Calculated properties

Task: estimate the DD-PBE0 on HSE06 geometries result for the fluorine-vacancy pair (F_O–V_O) in corundum (Al2O3) (charge 0, spin 1/2, about C1 symmetry, nucleus: Al with 3 O at 1.87 to 2.05 Å, with the most spin).
Answer: ²⁷Al CQ -12.7 MHz and spin density integrated over the atom's Voronoi cell 0.252 electrons

Task: estimate the DD-PBE0 on HSE06 geometries result for O on N's site in wurtzite AlN (P63mc) (charge 0, spin 1/2, about Cs symmetry, nucleus: Al with 3 N at 1.86 to 1.87 Å and 1 O at 1.87 Å, 3.2 Å from the atom with the most spin) (remark: this charge is never the stable one).
Answer: ²⁷Al CQ 11.5 MHz and spin density integrated over the atom's Voronoi cell 0.010 electrons